DFT results

* Ga₅AlN₆ (Cm, #8), P = 5 GPa: PET-MAD-S 1.6 (machine-learned potential) atomic volume 10.9 Å3/atom
* WAs (P6₃mc, #186): DFT-PBEsol enthalpy of formation 0.43 eV/atom